Calculated properties

According to r2SCAN, orthorhombic Y₂RhPt (Pmc2₁, no. 26) has a states at Fermi level with spin-orbit coupling of 0.50 per eV per atom and a cohesive energy with spin-orbit coupling of 5.71 eV/atom.
According to r2SCAN, monoclinic RhPt₆Cu (C2/m, no. 12) has a states at Fermi level with spin-orbit coupling of 1.27 per eV per atom and a cohesive energy with spin-orbit coupling of 5.06 eV/atom.
According to r2SCAN, Ti2AuN (R-3m) has a states at Fermi level with spin-orbit coupling of 0.27 per eV per atom.
At the r2SCAN level, orthorhombic La₃ScSn₂ (Immm, no. 71) shows a states at Fermi level with spin-orbit coupling of 0.72 per eV per atom.
According to r2SCAN, Er4Rh7Sb6 (Im-3m) has a states at Fermi level with spin-orbit coupling of 0.46 per eV per atom.
According to r2SCAN, monoclinic Mg₃Au₂Zn₄ (C2/m, no. 12) has a states at Fermi level with spin-orbit coupling of 0.32 per eV per atom.
According to r2SCAN+U+rVV10, triclinic TlCoFe₂Cl₈ (P-1, no. 2) has a states at Fermi level with spin-orbit coupling of 0.64 per eV per atom.
According to r2SCAN+rVV10, rhombohedral Sn₃P₄ (R-3m, no. 166) has a states at Fermi level with spin-orbit coupling of 0.21 per eV per atom.
According to r2SCAN, rhombohedral Hf₃Zr₉O₄ (R32, no. 155) has a states at Fermi level with spin-orbit coupling of 0.35 per eV per atom and a cohesive energy with spin-orbit coupling of 6.49 eV/atom.
According to r2SCAN+rVV10, orthorhombic CsCoAmS₃ (Cmcm, no. 63) has a states at Fermi level with spin-orbit coupling of 0.49 per eV per atom.
According to r2SCAN, orthorhombic Pd₈AgSn₂ (Immm, no. 71) has a states at Fermi level with spin-orbit coupling of 0.33 per eV per atom.
At the r2SCAN level, TaRu3Si2 (P4/mmm) shows a states at Fermi level with spin-orbit coupling of 0.55 per eV per atom and a cohesive energy with spin-orbit coupling of 6.44 eV/atom.